[PBEsol] BaTiS3 (No. 194): mass per unit volume = 4.251 g cm⁻³, average nearest-neighbour interatomic distance = 2.596 Å, a-axis lattice constant = 6.654 Å, c-axis length = 5.732 Å, mean distance d_avg of the 6 nearest atoms from the Ti site = 2.413 Å [experiment: a = 6.73, c = 5.829 Å (BaNiO3 type, hexagonal axes, may be orthorhombic)]
[r2SCAN] Cd2AsH (No. 123): bulk modulus K = 68 GPa